First-principles data

At the r²SCAN level, Ac2 O13 Si2 Ti3 (space group Pm) shows a formation energy of -3.36 eV/atom.